DFT results

- In dangling bond (backed by two As and one O) with added F near the interface of HfO2 on In-terminated InAs(001), 0.2 Å into InAs from interface 1 (cation-terminated top (001) face of InAs, in contact with HfO₂): HISS (remark: one site in one model; shallow levels aren't counted; a lower structure may be missing; the passivant also bonds to other atoms) stable charge across the gap of InAs 0.00 e